First-principles data

With DFT (LDA), we obtain for In3Sn (space group No. 225) (remark: doubtful: it includes the strain energy of another functional's geometry) an energy of mixing from In and Sn in the Im-3m structure of -16.96 meV/atom.